With RPBE on rescaled rev-vdW-DF2 geometries, we obtain for a substitutional Ta atom in the top layer of Mo(100) (remark: the same calculation in rev-vdW-DF2 missed its lab check on pure metals) a substitution energy (Ta taken from solid Ta, Mo returned to solid Mo) of -0.29 eV and a segregation energy (from the like site 4.6 Å deep, negative if this site is favored) of 0.03 eV.
Calculations on the reaction [C5H9O2]* + Ru(EtCp)2 → EtCp* + [C5H9O2]Ru(EtCp) (Ru(EtCp)2 = bis(ethylcyclopentadienyl)ruthenium) at a full inhibitor layer of pivalic acid (bound by tBuCOOH + OH* → C5H9O2* + H2O; 2.8 per nm²) on a-SiO₂ with an OH site density of 4.1 sites/nm² (1.45 nm² cell, gas at 10 Pa) with transition-state theory on optB88-vdW//r2SCAN+rVV10 (remark: not checked against measurements; from a constrained structure, not a true saddle; one patch of a glass that a learned potential made; the slab has a lower form; with estimated vibrations) yield a log10 of the rate constant of the reaction from the adsorbed state in s⁻¹ (250 °C) of -32.3.
With ωB97M-V//ωB97X-D3(BJ), we obtain for gaseous Mo(Me-amd)2 (name: bis(N,N'-dimethylacetamidinato)molybdenum) a Mo 4d share of the orbital emptied by vertical ionization of 59 %, a N 2p share of the orbital emptied by vertical ionization of 36 % and a root-mean-square radius of the orbital emptied by vertical ionization of 1.9 Å.
With harmonic transition-state theory on optB88-vdW//rev-vdW-DF2, we obtain for the reaction NH3* + F* → NH2* + HF* on Si-terminated IrSi(011) (axes b < a < c) (remark: the same calculation in rev-vdW-DF2 missed its lab check on barriers; a lower minimum than the products' lies just after the saddle; no saddle was found on the path) a log10 of the backward rate constant in s⁻¹ (300 °C, per site at unit coverages) of 11.8.
Calculations on a layer of atomically adsorbed chlorine on the Si termination of ZrSi₂(021) (axis convention c < a < b) (0.92 nm² cell) with rev-vdW-DF2 (remark: not checked against measurements) yield a mean formation energy per adsorbate (1.1 per nm², against Cl2(g)) of -2.53 eV, a mean formation energy per adsorbate (3.3 per nm², against Cl2(g)) of -2.50 eV, a mean formation energy per adsorbate (4.4 per nm², against Cl2(g)) of -2.35 eV, a mean formation energy per adsorbate (5.5 per nm², against Cl2(g)) of -2.24 eV and a mean formation energy per adsorbate (6.6 per nm², against Cl2(g)) of -2.18 eV.
With PBE0-D3(BJ), we obtain for gaseous CH3NHCH2CH2N(CH3)CH3 a shortest C-H distance of 1.090 Å, a longest C-H distance of 1.10 Å, a shortest C-N distance of 1.440 Å, a longest C-N distance of 1.45 Å, a N-H distance of 1.01 Å and a C-C distance of 1.52 Å.
With RPBE ΔSCF on r2SCAN+rVV10 geometries, we obtain for a surface Al atom (bonded to 6 Ru and 4 Al, and to Cl of the adsorbate; 0.1 Å below the adsorbate-free surface's top heavy atom) beside intact adsorbed WCl6 on bare RuAl(110) surface (coverage 1.00 per nm²) (remark: its lab check passed, but had no case like this; at best metastable, as a reacted form is lower) a core-level Al 2p3/2 binding-energy shift (relative to the substrate's own line) of 0.55 eV.
Calculations on a top La atom (originally bonded to 9 F) on LaF3(0001) (1.33 nm² cell) with r2SCAN+rVV10 yield a Bader charge of the La atom of 2.39 e and a length of the La atom's shortest bond to the surface of 2.37 Å.
With r2SCAN+rVV10, we obtain for a 2-atom Rh cluster on monolayer 1T-PtSe2 (lowest heaped or upright form) a shortest Rh-Rh distance within the cluster of 2.30 Å, a shortest distance to a surface Se atom of 2.47 Å, a net Bader charge on the cluster of 0.17 e, a net Hirshfeld spin moment on the cluster of 3.2 μB and an adhesion energy against the free cluster frozen in this shape (positive if bound) of 2.53 eV.
Calculations on Ta(CH₃O)₅ adspecies on the Si termination of TaSi₂(101̄2) with rev-vdW-DF2 yield a zero-point energy change on adsorption of 0.06 eV, a net Bader charge on the adsorbate of -1.44 e, a work function change on adsorption (one adsorbate per 2.04 nm²) of -1.15 eV and a highest harmonic wavenumber of the adsorbate of 3037 cm-1.
Calculations on HNMe2 adsorbed on bare β-Mo2N(001) (coverage 0.69 per nm², intact) with r2SCAN+rVV10 (remark: the surface is metastable, as it has a lower form) yield a net Bader charge on the adsorbate of 0.02 e and a work function change on adsorption of -0.58 eV.
Calculations on HP-LaPdSn (r2SCAN structure) with LAK + Boltzmann transport with a constant mean free path (remark: the same calculation in r2SCAN missed its lab check; so anisotropic that a polycrystal's value can lie far from the mean) yield an apparent carrier density from the size of the mean Hall coefficient at 295 K of 0.557 ×10²² cm⁻³ and a Hall mobility at 295 K per nm of mean free path of 2.38 cm²/(V s).
With r2SCAN-D4/SMD//B3LYP-D4, we obtain for the transformation of H₂O₂ plus SiH₂(OH)(SbH₂) into H₂O plus SiH₂(OH)(OSbH₂) under aqueous conditions (undissociated molecules at 1 mol/L in pure water, no explicit solvent) (remark: checked against only a few measurements) a Gibbs energy of reaction at 25 °C of -414.3 kJ/mol.
With transition-state theory on r2SCAN+rVV10 (no better than guessing on published processes), we obtain for the initial uptake of WF6 with no inhibitor on pristine Mo(110) compared to a-SiO₂ with a surface OH density of 4.1 per nm² (precursor at 10 Pa) (remark: this method missed its lab check on sticking probabilities; first steps on ideal surfaces, not a film's selectivity; one patch of a glass that a learned potential made; the slab has a lower form; this approach missed its lab check on selectivity; uptake on Mo(110) may be too high) a log10 of the uptake rate on Mo(110) over that on SiO2 (250 °C) of 4.8, a log10 of the uptake rate on Mo(110) over that on SiO2 (400 °C) of 4.9 and a log10 of the uptake rate on Mo(110) over that on SiO2 (550 °C) of 4.8.
Calculations on a Ga atom (bonded to 4 O; 3.02 Å from the defect) at an O vacancy holding one H (charge -1; as H on metal; the missing O was bonded to 2 In and 1 Ga; nearest metals Ga at 1.5 Å, In at 2.0 Å, In at 2.4 Å, Ga at 3.0 Å and Ga at 3.4 Å) in In-Ga-O in the amorphous phase (In:Ga at. ratio 1:2) with r²SCAN (remark: not checked against measurements; a learned potential made the glass; metals trap two of the electrons, and in HSE06 such forms are almost never as stable as charge +1; without the cell's charged background, about 0.2 eV higher per unit of positive charge; with the core hole its sign may differ) yield an initial-state Ga 1s binding-energy shift (relative to its element's mean in the defect-free film) of 0.06 eV and an initial-state Ga 1s binding-energy shift (relative to the same atom without the defect) of -0.08 eV.
Calculations on amorphous 5:1:6 indium-gallium-zinc oxide (defect-free, quenched sample 1) with LAK ΔSCF on r2SCAN geometries (remark: such values missed their lab check; a learned potential made the glass) yield a change in the mean binding-energy difference O 1s less In 3d (relative to crystalline In2O3) of -0.01 eV, a change in the mean binding-energy difference O 1s less Ga 2p (relative to crystalline β-Ga2O3) of -0.52 eV and a change in the mean binding-energy difference O 1s less Zn 2p (relative to crystalline ZnO) of -0.47 eV.
With DD-r2SCAN, we obtain for the point defect Te_O in monoclinic O₂Zr (on the O site with 4 Zr neighbours at a mean 2.21 Å, net spin 0 μB at charge +6 and 1 μB at charge +5) (remark: it has rearranged away from the named sites; one charge is never the lowest (negative U); an unsure charge correction; one vibration describes it poorly; such values missed their lab check) a Huang Rhys factor (charge +6, from the geometry of charge +5) of 29, an effective phonon energy (charge +6, along the +6/+5 configuration coordinate) of 59 meV, a Huang Rhys factor (charge +5, from the geometry of charge +6) of 56, an effective phonon energy (charge +5, along the +6/+5 configuration coordinate) of 37 meV and an emission width at 0 K (electron capture at charge +6) of 0.43 eV.
Calculations on an isolated Na⁰–Mg⁰ atom pair (lowest electronic state found, relative to the separate atoms) with scalar-relativistic ωB97M-V (remark: not checked against measurements) yield an interaction energy (2.4 Å apart) of 0.725 eV, an interaction energy (2.6 Å apart) of 0.363 eV, an interaction energy (2.8 Å apart) of 0.152 eV and an interaction energy (3 Å apart) of 0.036 eV.
Calculations on Al(CH₃CH(CH₂)CH₃)I2 on the Al-terminated Al₃Ti(110) surface with RPBE//rev-vdW-DF2 (remark: the same calculation in rev-vdW-DF2 missed its lab check on binding energies; an adsorbate has partly split; some starts fell apart, so it may be short-lived) yield a harmonic free energy of adsorption at 10 Pa (200 °C) of 0.58 eV, a harmonic free energy of adsorption at 10 Pa (300 °C) of 0.87 eV and a harmonic free energy of adsorption at 10 Pa (400 °C) of 1.15 eV.
With DD-RSH-CAM, we obtain for B on Al's site in InAl7N8 [Cm] (an ordered alloy, on the 4b site with 4 N neighbours at a mean 1.89 Å) a zero phonon line (electron capture at charge +1) of 3.61 eV, a relaxation energy (electron capture at charge +1) of 0.86 eV, a mean phonon energy (electron capture at charge +1) of 76 meV, a classical barrier to nonradiative capture (electron capture at charge +1) of 2.20 eV, an emission peak if radiative (electron capture at charge +1) of 2.75 eV and an emission width at 300 K (electron capture at charge +1) of 0.64 eV.
Calculations on an O atom (bonded to 2 In and 2 Ga; 3.70 Å from the defect) at interstitial H (charge -1; as H on metal; nearest metals Ga at 1.5 Å, In at 3.0 Å, Ga at 3.2 Å, Ga at 3.4 Å and Ga at 3.5 Å) in underdense amorphous InGaZnO₄ of density 4.75 g/cm³ with HSE06 on r2SCAN geometries (remark: such values missed their lab check; a learned potential made the glass; usually not the lowest form at this charge; the sign means little, as η is near 1) yield a quadrupole coupling C_Q of ¹⁷O of 2.20 MHz.
With scalar-relativistic ωB97M-V, we obtain for an isolated pair of neutral Tc and Hf atoms (lowest electronic state found, classical scattering by the repulsive part of the potential, by centre-of-mass energy) (remark: not checked against measurements) a momentum-transfer cross section (at 100 eV) of 4.59 Å², a momentum-transfer cross section (at 300 eV) of 3.14 Å², a momentum-transfer cross section (at 1000 eV) of 1.88 Å² and a momentum-transfer cross section (at 3000 eV) of 1.06 Å².
Calculations on N₂/Ru(101̄5) with rev-vdW-DF2 yield a zero-point energy change on adsorption of 0.04 eV, a net Bader charge on the adsorbate of -1.07 e, a work function change on adsorption (one adsorbate per 1.35 nm²) of 0.06 eV and a highest harmonic wavenumber of the adsorbate of 995 cm-1.
Calculations on the etch step ClF3(g) → ClF (near the surface, with no covalent bond to it) + 2 F (together on the site's own Si), with the surface's Si-Si (the named bond) parted (the first reaction of ClF3 near the Si-Si back bond of (*Si)3SiF) on Si(111) terminated with one F per outermost Si atom (1.15 nm² cell) with transition-state theory on rev-vdW-DF2//r2SCAN+rVV10 (remark: r2SCAN+rVV10 missed its lab check on barriers; a structure isn't fully relaxed; another bond may react more easily) yield a log10 of the rate of crossing the barrier in s⁻¹ (from the gas at 1 Torr, per free site, 25 °C) of 2.4, a log10 of the rate of crossing the barrier in s⁻¹ (from the gas at 1 Torr, per free site, 250 °C) of 2.2, a log10 of the rate of crossing the barrier in s⁻¹ (from the gas at 1 Torr, per free site, 600 °C) of 2.3 and a log10 of the rate constant of crossing the barrier in s⁻¹ (from the adsorbed state, 25 °C) of 11.5.